Simulation summary

Calculations on the (112) facet of LaCo2AsN (space group No. 63) with r2SCAN meta-GGA yield a surface energy of 0.95 J/m2.
Calculations on the (001) surface of Mg3Ag2Ga9 (space group Immm) with r2SCAN meta-GGA yield a surface energy of 0.72 J/m2.
With r2SCAN meta-GGA, we obtain for the (110) surface of MgTa2O6 (space group Pbcn) a surface energy of 1.24 J/m2.
With r2SCAN meta-GGA, we obtain for the (101) facet of In8SiO14 (space group No. 26) a surface energy of 0.85 J/m2.